Simulation summary

Compound	Symmetry	Case	Theory	net p-electron spin within the atom's projector augmented-wave sphere [electrons]
monoclinic hafnium oxide	P21/c	Zr_Hf-La_Hf, charge +1, spin 1, about C1 symmetry, nucleus: O with 1 Zr at 2.05 Å, 1 Hf at 2.22 Å, 1 O at 2.29 Å and 1 La at 2.34 Å, with the most spin	hybrid DFT (HSE06)	0.426